Computed values

HSE06 ΔSCF on r2SCAN+rVV10 geometries run on hydroxylated (0001) surface of wurtzite ZnO with 5.6 bridging OH groups per nm², surface Zn atom (bonded to 4 O; 1.3 Å below the adsorbate-free surface's top heavy atom) beside adsorbed atomic O, surface coverage 0.92 nm⁻² (remark: the slab has an unscreened polarization field; the slab's own field lowers the top's lines by roughly 0.2 eV against the substrate's; its calibration, in a metal, may not carry over; a bond of the surface opens) finished: Zn 2p3/2 core-level binding energy (CLBE, from the surface's pre-adsorption vacuum level, aligned to one measured peak) = 1024.88 eV